Calculated properties

amorphous InGaZnO4 of low density (4.75 g/cm³), In atom (neighbours O at 2.05, 2.09, 2.10 and 2.11 Å; nearest metal Ga at 2.96 Å; 2.01 Å from the defect) at an O vacancy (charge +1; the missing O was bonded to 3 In; nearest metals In at 1.8 Å, In at 2.0 Å, In at 2.2 Å, Zn at 3.2 Å and Zn at 3.4 Å); HSE06 on r2SCAN geometries (remark: a learned potential made the glass; this form is never the stable one in HSE06); l = 0 component of the spin population in the atom's PAW augmentation sphere: 0.020 electrons; p-orbital spin population in the atom's PAW sphere: 0.024 electrons; d-projected spin population within the atomic PAW sphere: 0.012 electrons
YSn2 in Cmcm, relaxed using the r2SCAN functional, c the shortest axis and b the longest; r2SCAN+SOC + Boltzmann transport with a constant mean free path (remark: the same calculation in r2SCAN missed its lab check; the mean Hall coefficient's sign depends on the scattering that is assumed); low-field Hall coefficient R0 for H ∥ a at T = 295 K: 0.439 ×10⁻¹⁰ m³/C; normal Hall coefficient at 295 K (low field along b, negative for n-type conduction): 0.543 ×10⁻¹⁰ m³/C; low-field ordinary Hall coefficient RH at 295 K for B ∥ c: 0.702 ×10⁻¹⁰ m³/C; direction-averaged ordinary low-field Hall coefficient RH at 295 K (negative for electrons): 0.561 ×10⁻¹⁰ m³/C
amorphous indium gallium oxide with an atomic In:Ga ratio of 3:1, O atom (bonded to 3 In and 1 Ga; 3.83 Å from the defect) at interstitial H (charge +1; as a hydroxyl; nearest metals In at 2.8 Å, Ga at 2.9 Å, In at 2.9 Å, In at 3.1 Å and In at 3.1 Å); r2SCAN (remark: such values missed their lab check; a learned potential made the glass; includes a lasting rearrangement of the glass); ¹⁷O quadrupolar coupling constant C_Q: -2.32 MHz; asymmetry parameter η of the electric field gradient tensor: 0.82
alpha-cristobalite SiO2 (101) surface carrying 4.9 × 10¹⁴ single silanols/cm², band of the Si-O stretch of OH bonded to Si (mixed with the motion of the slab's own bonds; the higher in wavenumber of 2 such; one mode per cell) at the reacting site after the step O-H* + MoOCl4 → O-MoOCl3* + HCl, 1.6 nm² supercell; rev-vdW-DF2 (remark: not checked against measurements; the product may have lower forms); surface-normal component of the infrared intensity per cell: 52 km/mol
gaseous TaCl4(NEtMe), name: tetrachloro(ethylmethylamido)tantalum; ωB97M-V//ωB97X-D3(BJ) (remark: the ion is at best metastable); energy change of the cation on relaxation from the neutral geometry: -1.24 eV
Cu segregated at the Σ3 (112)[1-10] symmetric tilt grain boundary in fcc Ir, most compressed Ir substitutional site, solute coverage 1/0.72 nm⁻²; r2SCAN (remark: this method missed its lab check); segregation energy relative to a substitutional site in bulk Ir (negative = favorable segregation): 0.11 eV
amorphous HfO2 with 6.7 OH per 100 Å² of surface, reaction C2H2N3* + H* → triazole at a full inhibitor layer of 1,2,4-triazole (bound by triazole + OH* → C2H2N3* + H2O; 4.2 per nm²), 1.19 nm² surface unit cell; transition-state theory on optB88-vdW//r2SCAN+rVV10 (remark: r2SCAN+rVV10 missed its lab check on layers' densities and losses; one patch of a glass that a learned potential made; other bonds change too); Arrhenius activation energy in the forward direction at 250 °C: 0.99 eV; log10 of the forward rate constant in s⁻¹ at 250 °C: 4.2; base-10 logarithm of the reverse rate coefficient in s⁻¹ at 250 °C: 4.8; activation energy from the local Arrhenius slope for gaseous product desorption at 250 °C: 1.50 eV; lg(k_des/s⁻¹) for gaseous product desorption, T = 250 °C: 2.8
amorphous In-Ga-Zn oxide (In:Ga:Zn = 3:1:2), O atom (bonded to 3 In and 1 Zn; to 2 In and 1 Zn without the defect; 3.56 Å from the defect) at interstitial H (charge -1; as a hydroxyl; nearest metals Zn at 2.3 Å, In at 2.4 Å, In at 2.7 Å, In at 2.8 Å and In at 3.0 Å); LAK on r2SCAN geometries (remark: such values missed their lab check; a learned potential made the glass; metals trap two of the electrons, and in HSE06 such forms are almost never as stable as charge +1; includes a lasting rearrangement of the glass; the sign means little, as η is near 1); ¹⁷O quadrupolar coupling constant C_Q: -1.51 MHz